Computed values

According to PBE+D3(BJ), MoSeTe (P-3m1) has a volume per atom of 21.8 Å³/atom.